DFT results

formula, system, method, remark, binding energy (positive if bound) relative to 2 separate atoms of interstitial H 5.1 Å into the amorphous Al2O3 (Fermi level at mid-gap of GaN) [eV]
missing oxygen atom with 2 added hydrogen atoms near the GaN(0001)/Al2O3 interface, "0.8 Å into the amorphous Al2O3 from interface 1, the Ga face, (0001), of GaN against Al2O3", DFT-r2SCAN, one site in one model; a lower structure may be missing; includes a wider rearrangement of the stack; not checked against measurements, -1.23